DFT results

Calculations on the etch step (*O)Si(OH)3 + H2O(g) + H2O(g) → *OH + H2O(g) + Si(OH)4(g) (H2O breaking the last Si-O back bond, with a second H2O as the proton's relay; once the site has reacted with 2 H2O) on OH-terminated amorphous SiO$_2$ (4.1 OH nm⁻²) (at the Si atom initially coordinated to four O atoms at 1.62, 1.63, 1.63 and 1.63 Å, breaking the 1.63 Å bond, 1.45 nm² supercell) with RPBE//r²SCAN+rVV10 (remark: r2SCAN+rVV10 missed its lab check on barriers; one patch of a glass that a learned potential made; one site of one small amorphous model; the saddle may be that of another motion; the surface is metastable, as it has a lower form) yield an activation barrier (from the adsorbed state) of 2.18 eV, a transition-state energy (relative to the separated reactants) of 1.45 eV, a reverse barrier (from the adsorbed products) of 1.94 eV and an overall barrier (largest rise from any state to a later one, desorption included) of 2.18 eV.